Simulation summary

With DD-PBE0 on HSE06 geometries, we obtain for a pair made of substitutional boron and iron at an interstitial site in diamond cubic elemental silicon (charge +1, spin 2, about Cs symmetry, nucleus: Si with 4 Si at 2.37 to 2.45 Å and 1 Fe at 2.49 Å, 2.49 Å from the atom with the most spin) a net spin within the atom's Voronoi cell of 0.073 electrons.